Computed values

At the PET-OMat-S+D3(BJ) (machine-learned potential) level, yttrium scandium gallium nitride (Y₆ScGaN₈) (No. 12) (-3% strain applied along the [010] axis) shows a volume of 13.2 Å³/atom. In the lab, TiO2 (anatase, I41/amd) shows an electron mass of 1 m_e (single crystal). According to LDA, rutile TiO2 (P42/mnm) (remark: doubtful) has an electron effective mass of 0.84 m_e. According to PBE, La2FeGaO6 (R-3) (on the lattice of La2FeAlO6) has a largest spin moment on one atom of 3.748 μB. At the PBE+D4 level, GaAlAsSb (No. 156) (-1% (0001) biaxial strain) shows a volume of 25.2 Å³/atom. According to RPBE, Ti4FeIr2Co (R-3m) has a density of states within about 0.2 eV of the Fermi level of 0.616 states/eV per atom, a spin polarisation near the Fermi level of 49.57 % and a largest spin moment on one atom of 1.328 μB. At the rev-vdW-DF2 level, Ge₈SSe₃Te₄ (No. 6) (+0.8% strain applied along the [010] axis) shows an electron effective mass of 0.25 m_e. Measurements on Ti (α (hcp), P63/mmc) find a bulk modulus of 105.1 GPa. At the PBEsol level, Ti (No. 225) shows a bulk modulus of 114 GPa. According to LDA, GeSb₂Te₄ (No. 166) has a volume of 29.0 Å³/atom.